Simulation summary

| formula | symmetry | method | mean ε2 over 800–2500 nm (interband only, no Drude term) |
|---|---|---|---|
| Rh3Ir3Pt | R-3 | DFT-r2SCAN | 80 |
| Ca6PdAu5 | Cmmm, No. 65 | DFT-r2SCAN | 5.1 |
| BaPt2Si2 | C2/c, No. 15 | DFT-r2SCAN | 20 |
| Pt5CdSb | P4/mmm, No. 123 | DFT-r2SCAN | 47 |
| CaPd4As3 | P4/mmm, No. 123 | DFT-r2SCAN | 23 |
| Sr5Pt2Sn | I4/mcm | DFT-r2SCAN | 16 |
| Sc2CrC3 | Pbam, No. 55 | DFT-r2SCAN | 27 |
| YPt2B2 | C2/c, No. 15 | DFT-r2SCAN | 28 |
| HfTi2 | P6/mmm | DFT-r2SCAN | 41 |
| Mg2ZrRh4Ga | P4/mmm, No. 123 | DFT-r2SCAN | 27 |
| Y3RhGa5 | P-62m, No. 189 | DFT-r2SCAN | 26 |
| YRhZn | Cmcm, No. 63 | DFT-r2SCAN | 33 |